Computed values

crystal & space group & theory & lattice constant a [Å] & lattice constant c [Å] & density [g/cm³] & mean distance to the nearest neighbour [Å] \\
\hline
ordered Cd0.5Zn0.5Se & P-4m2 & LDA & 4.066 & 5.832 & 5.783 & 2.464 \\